Q: What does r2SCAN0 give for tetragonal V2LuLaO8 [I-4m2, No. 119] (remark: doubtful: it includes the strain energy of another functional's geometry)?
A: The energy of mixing ΔE_mix (reference states: LaVO4 and LuVO4, both in space group I41/amd) is 29.27 meV/atom.

Task: estimate the DFT (LDA) result for tetragonal GaCo2Sc3 [P4/mmm, No. 123] (-1.2% [001] uniaxial strain).
Answer: mean density of states in a window of roughly ±0.2 eV centred on EF 0.622 states/eV per atom, spin polarisation in the vicinity of the Fermi level 11.53 % and largest on-site spin moment 0.351 μ_B

Task: estimate the MS-PBEl result for orthorhombic NbCu3S2Te2 [Cmm2, No. 35] (remark: doubtful: it includes the strain energy of another functional's geometry).
Answer: enthalpy of formation -0.42 eV/atom

Task: estimate the rVV10 result for orthorhombic VO2At [Cmcm, No. 63].
Answer: mean density of states in a window of roughly ±0.2 eV centred on EF 0.331 states/eV per atom, spin polarisation in the vicinity of the Fermi level 53.32 % and largest on-site spin moment 0.795 μ_B

Q: What does DFT-HSE06 give for Sr2Ca2SbBiO [I4mm] (+1% uniaxial strain along [001])?
A: The calculated electronic band gap is 1.43 eV.

Q: What does DFT-HSE06 give for monoclinic Cd4S3Te [Pm, No. 6]?
A: The atomic volume is 27.7 Å³/atom.

Task: estimate the DFT-HSE06 result for rhombohedral Al2In2P3As [R3m, No. 160] (-1% [0001] uniaxial strain).
Answer: calculated minimum direct energy gap 1.861 eV

Task: estimate the MS1 result for rhombohedral Nb3ZrO6 [R-3, No. 148].
Answer: atomic volume 14.1 Å³/atom